Calculated properties

crystal	case	theory	remark	result
two-atom system of uncharged Tc and Re in free space	head-on impact, CM-frame energies, lowest electronic state obtained	scalar-relativistic ωB97M-V	not checked against measurements; lacks spin-orbit coupling, which matters here	distance of closest approach (at 1 eV) 1.715 Å; distance of closest approach (at 3 eV) 1.655 Å; distance of closest approach (at 10 eV) 1.533 Å; distance of closest approach (at 30 eV) 1.369 Å; distance of closest approach (at 100 eV) 1.154 Å
two-atom system of uncharged Fe and W in free space	head-on impact, CM-frame energies, lowest electronic state obtained	scalar-relativistic CCSD(T)	not checked against measurements; lacks spin-orbit coupling, which matters here; less sure, as one determinant describes the pair poorly	distance of closest approach (at 10 eV) 1.416 Å; distance of closest approach (at 100 eV) 1.039 Å
two-atom system of uncharged Re and Os in free space	head-on impact, CM-frame energies, lowest electronic state obtained	scalar-relativistic Hartree-Fock	not checked against measurements	distance of closest approach (at 300 eV) 0.992 Å; distance of closest approach (at 1000 eV) 0.765 Å; distance of closest approach (at 3000 eV) 0.582 Å